AgAt (F4̄3m, #216), (110) surface plane, slab thickness = 7.0 Å by r2SCAN+D3(BJ) => electron affinity (EA) 3.71 eV